We ran r2SCAN on Ag2AlSn3Ge3 (P-3m1) and found that its density ρ is 6.05 g/cc, its energy relative to competing phases is 69 meV per atom, its cohesive energy is 3.37 eV per atom and its N(EF) is 0.15 per eV per atom.